DFT results

4H-SiC in P63mc, vanadium (V, which isn't a vacancy) on Si's site next to a vacancy of Si, 4H polytype, charge -2, spin 1/2, on the hexagonal site of Si and the quasi-cubic site of Si, about C1 symmetry, nucleus: C with 3 Si at 1.82 to 1.83 Å, with the most spin; HSE06 (remark: the ground state is unsure); ¹³C Fermi contact term a 120 MHz; anisotropic ¹³C HFC A_aniso (A∥ = A_iso + 2A_aniso) 54.5 MHz; Voronoi atomic spin population ρ 0.620 electrons; local s-channel spin population (PAW-sphere projection) 0.027 electrons; atomic p spin population ρp (PAW sphere) 0.310 electrons
cubic C (carbon) in #227, substitutional aluminum impurity adjacent to a substitutional aluminum impurity (Al_{C}–Al_{C}), charge +1, spin 1/2, about Cs symmetry, nucleus: C with 4 C at 1.50 to 1.56 Å, 1.5 Å from the atom with the most spin; PBEsol on HSE06 geometries; ¹³C Fermi contact term a -7.32 MHz; anisotropic ¹³C HFC A_aniso (A∥ = A_iso + 2A_aniso) 1.69 MHz; Voronoi atomic spin population ρ 0.008 electrons